Simulation summary

Task: estimate the HSE06 result for ZrCuF₆ (P3̄1c, No. 163).
Answer: maximum site-projected spin moment 0.886 μ_B

Q: What does GW (G0W0 from HSE06) give for Cu₄La₄O₄SSe₃ (P4mm, No. 99) (+1.6% uniaxial deformation along [110])?
A: The calculated bandgap energy is 2.76 eV.

Task: estimate the r²SCAN result for EuCu4Sn2 (I4/mcm).
Answer: ΔH_f -0.26 eV per atom

Q: What does r²SCAN give for Co₈MoW₂Ti (P3m1, No. 156)?
A: The lattice parameter a is 4.711 angstrom, the unit-cell parameter c is 7.666 angstrom, the ρ is 11.08 g/cm3 and the mean nearest-neighbor separation is 2.452 angstrom.

Q: What does r²SCAN give for SnAgAu₂ (P4/mmm, No. 123)?
A: The frequency of the lowest Γ-point optical mode (negative values denote imaginary frequencies) is 51.72 1/cm.

Task: estimate the LDA result for He (Im3̄m, No. 229).
Answer: atomic volume 10.4 Å³ per atom

Task: estimate the PBEsol result for Zn₃Cr₄Hf (P4/mmm, No. 123) (remark: not the ground state).
Answer: bulk modulus B 114 GPa

Q: What does PBEsol give for CrSn2 (I4/mcm)?
A: The ρ is 8.643 g/cm3, the mean nearest-neighbor separation is 2.714 angstrom, the lattice parameter a is 6.576 angstrom, the unit-cell parameter c is 5.143 angstrom and the ⟨d⟩ from the Cr site to its 10 NNs is 2.742 angstrom.

Q: What does r²SCAN give for GaW₂C (R3̄m, No. 166) (in the Nb₂GaC lattice)?
A: The calculated bandgap energy is 0.00 eV.

Q: What does PBEsol give for PtCo₇ (P6̄m2, No. 187)?
A: The atomic volume is 11.0 Å³ per atom.

Task: estimate the HSE06+D3 result for SrCl₂ (P3̄m1, No. 164).
Answer: ρ 2.690 g/cm3, mean nearest-neighbor separation 2.905 angstrom, lattice parameter a 4.416 angstrom and shortest Sr–X distance (X any atom) 2.905 angstrom
Experiment gives SrCl2 (Fm-3m) a density of 3.1 g/cm³.

Q: What does HSE06 give for SnCr₄ (I4/m, No. 87)?
A: The bulk modulus B is 230 GPa.